Crystal, Space group, Case, Method, Theoretical smallest direct gap [eV]
Ba2SrIn2As4, C2/m, (001) plane strained biaxially by +0.8%, r2SCAN meta-GGA, 0.475
C8H7BrO2, P-1, (001) plane strained biaxially by +1%, HSE06+D3(BJ), 3.436
SrRhO6Br, P312, -, TPSS, 1.468
CdSrSc4O8, P-31m, -, DSH, 2.938